Simulation summary

formula; space group; theory; result
BaAu₂P; I4̄m2, No. 119; r²SCAN+rVV10; "Vzz at the Au nucleus 45.8 ×10²¹ V/m²; Au quadrupolar asymmetry parameter ηQ 0.66"
La₂AuZn₄Al₃; P4̄m2, No. 115; r2SCAN meta-GGA; "Vzz at the Au nucleus -4.37 ×10²¹ V/m²; Au quadrupolar asymmetry parameter ηQ 0.00"
SrCa₂IrO₆; P2₁/c, No. 14; r2SCAN meta-GGA; "Vzz at the Ir nucleus -6.87 ×10²¹ V/m²; Ir quadrupolar asymmetry parameter ηQ 0.56; Ir quadrupolar coupling constant CQ (absolute value) 136 MHz; highest Ir NQR frequency 71.2 MHz"
La₄CoPt; C2/c, No. 15; r2SCAN meta-GGA; "Vzz at the Pt nucleus 4.25 ×10²¹ V/m²; Pt quadrupolar asymmetry parameter ηQ 0.08"
SrAuScSe₃; Cmcm, No. 63; r2SCAN meta-GGA; "Vzz at the Au nucleus 11.2 ×10²¹ V/m²; Au quadrupolar asymmetry parameter ηQ 0.88"
RbAuNpS₃; Cmcm, No. 63; r²SCAN+rVV10; "Vzz at the Au nucleus -17.9 ×10²¹ V/m²; Au quadrupolar asymmetry parameter ηQ 0.19"
K₂CuAuBr₆; I4/mmm, No. 139; r²SCAN+rVV10; "Vzz at the Au nucleus 0.36 ×10²¹ V/m²; Au quadrupolar asymmetry parameter ηQ 0.00; Au quadrupolar coupling constant CQ (absolute value) 4.77 MHz; highest Au NQR frequency 2.39 MHz"
Pd₄PtIn₅; P4/mmm, No. 123; r2SCAN meta-GGA; "Vzz at the Pt nucleus -0.55 ×10²¹ V/m²; Pt quadrupolar asymmetry parameter ηQ 0.00"
HfAu₃; Pmmn, No. 59; r2SCAN meta-GGA; "Vzz at the Hf nucleus 0.83 ×10²¹ V/m²; Hf quadrupolar asymmetry parameter ηQ 0.02; Hf quadrupolar coupling constant CQ (absolute value) 67.2 MHz; highest Hf NQR frequency 14.4 MHz"
SrLaIr₂Ga₂; P3̄m1, No. 164; r2SCAN meta-GGA; "Vzz at the Ir nucleus 22.1 ×10²¹ V/m²; Ir quadrupolar asymmetry parameter ηQ 0.00; Ir quadrupolar coupling constant CQ (absolute value) 436 MHz; highest Ir NQR frequency 218 MHz"
Y8Au3Te4Se; R-3m; r²SCAN+rVV10; "Vzz at the Au nucleus 18.9 ×10²¹ V/m²; Au quadrupolar asymmetry parameter ηQ 0.65; Au quadrupolar coupling constant CQ (absolute value) 250 MHz; highest Au NQR frequency 133 MHz"
La₅Sc₄Pt₄; I4/m, No. 87; r2SCAN meta-GGA; "Vzz at the Pt nucleus 24.8 ×10²¹ V/m²; Pt quadrupolar asymmetry parameter ηQ 0.12"